Calculated properties

Calculations on orthorhombic Sc4Sn3Ge (#25) with MACE-MPA-0 (machine-learned potential) yield a heat of formation of -0.6 eV/atom.
With LAK, we obtain for V6AlGa (Amm2) a density of states within about 0.2 eV of the Fermi energy of 0.602 states/eV per atom.
Calculations on orthorhombic Zr2V2CN3 (#65) with MACE-MPA-0 (machine-learned potential) (remark: without LO-TO splitting) yield a highest Γ-point phonon frequency of 687 cm⁻¹.
With DFT (PBEsol), we obtain for cubic Rb3NiH6 (#225) a lowest zone-center optical phonon frequency (negative if imaginary) of 76.28 cm⁻¹.
With r2SCAN meta-GGA, we obtain for triclinic Li2ZnBr2I2 (#1) (-1% uniaxial strain along [010]) a CBM effective mass of 0.42 m_e.
With r²SCAN+D3(BJ), we obtain for tetragonal VNbO5 (#129) (+1.5% uniaxial strain along [100]) a lattice parameter c of 3.959 Å, a crystal density of 4.062 g cm⁻³, a mean nearest-neighbor separation of 1.780 Å, a shortest V–neighbor distance in the first coordination shell of 1.610 Å, a d_max from V to its first coordination shell of 1.610 Å and an avg. transverse strain εT of -0.807 %.
With DFT (PBEsol), we obtain for cubic CsNbN2 (#227) a heat of formation of -0.9 eV/atom.
With rev-vdW-DF2, we obtain for trigonal In4Al2N3Sb3 (#156) (at 1.5 GPa) a volume of 20 Å³/atom.
Calculations on rhombohedral ZnInPTe (#160) with N12 yield a volume of 27 Å³/atom.
With DFT (PBEsol), we obtain for cubic AgPd2Zn (#225) (started as I4/mmm) a volume of 15 Å³/atom.
With HSE06 hybrid DFT, we obtain for K5LiSbAs (R3m) a heat of formation of -0.5 eV/atom.
Calculations on Bi2O2Te (I4/mmm) (-0.5% uniaxial strain along [110]) with r2SCAN meta-GGA yield a strain-induced change in total energy of 0.261 meV atom⁻¹ and a uniaxial normal stress (compression negative) of -0.705 GPa.